Simulation summary

With DD-PBE0 on HSE06 geometries, we obtain for a vacancy–P defect pair (Va(C)–P(Si)) in 3C-silicon carbide (3C polytype, charge 0, spin 1/2, about Cs symmetry, nucleus: C with 4 Si at 1.87 to 1.88 Å, 1.87 Å from the atom with the most spin) a ¹³C isotropic hyperfine parameter a_iso of 40.0 MHz, a ¹³C anisotropic hyperfine parameter b (A∥ = a + 2b) of 2.88 MHz and an integrated spin magnetization in the atom's Voronoi volume of 0.037 electrons. Calculations on a substitutional Li dopant (Li(C)) in C (carbon) in Fd3̄m (charge +1, spin 1, about C3v symmetry, nucleus: C with 4 C at 1.52 to 1.56 Å and 1 Li at 2.06 Å, 1.52 Å from the atom with the most spin, mean of 3 alike) with DD-PBE0 on HSE06 geometries (remark: may be spin-contaminated) yield a ¹³C isotropic hyperfine parameter a_iso of -6.27 MHz, a ¹³C anisotropic hyperfine parameter b (A∥ = a + 2b) of 1.35 MHz and an integrated spin magnetization in the atom's Voronoi volume of 0.008 electrons. Calculations on a Ga–C defect pair (Ga(Zr)–C(O)) in m-zirconia (charge +2, spin 1/2, on the O site with 3 Zr at a mean 2.09 Å, about C1 symmetry, nucleus: C with 2 O at 1.34 Å, 1 Ga at 1.90 Å and 1 Zr at 2.68 Å, part of the defect and with the most spin) with r2SCAN on HSE06 geometries (remark: in a test radical the isotropic part was over 25% off the all-electron value) yield a ¹³C isotropic hyperfine parameter a_iso of 93.1 MHz and a ¹³C anisotropic hyperfine parameter b (A∥ = a + 2b) of 47.5 MHz. Calculations on a Cu–C defect pair (Cuᵢ–C(O)) in sapphire (alumina) (charge +1, spin 1, about C1 symmetry, nucleus: C with 1 Cu at 1.89 Å and 4 Al at 1.97 to 2.11 Å, part of the defect and with the most spin) with PBEsol on HSE06 geometries yield a ¹³C isotropic hyperfine parameter a_iso of 23.1 MHz, a ¹³C anisotropic hyperfine parameter b (A∥ = a + 2b) of 21.8 MHz and an integrated spin magnetization in the atom's Voronoi volume of 0.888 electrons. Calculations on a N–C defect pair (N(B)–C(B)) in h-boron nitride (at the measured lattice, charge 0, spin 1/2, about C1 symmetry, nucleus: C with 3 N at 1.28 to 1.42 Å, part of the defect, 2.89 Å from the atom with the most spin) with r2SCAN on HSE06 geometries (remark: in a test radical the isotropic part was over 25% off the all-electron value) yield a ¹³C isotropic hyperfine parameter a_iso of 9.13 MHz and a ¹³C anisotropic hyperfine parameter b (A∥ = a + 2b) of 4.62 MHz. With DFT-HSE06, we obtain for C on Si's site next to interstitial Na in alpha-quartz SiO2 in P3221 (charge 0, spin 1/2, about C1 symmetry, nucleus: C with 3 O at 1.32 to 1.38 Å, part of the defect and with the most spin) a ¹³C isotropic hyperfine parameter a_iso of 468 MHz, a ¹³C anisotropic hyperfine parameter b (A∥ = a + 2b) of 71.9 MHz, an integrated spin magnetization in the atom's Voronoi volume of 0.674 electrons, an atomic s spin population ρ_s (PAW sphere) of 0.072 electrons and a N_p↑ − N_p↓ in the atom's PAW sphere of 0.353 electrons.